DFT results

Q: What does r²SCAN+SOC give for ZrZnAlIn intermetallic (space group #47) (remark: doubtful: it includes the strain energy of another functional's geometry)?
A: The ΔE$_{mix}$ vs. P4/mmm ZrZnAl$_{2}$ and P4/mmm ZrZnIn$_{2}$ is 25.93 meV per atom.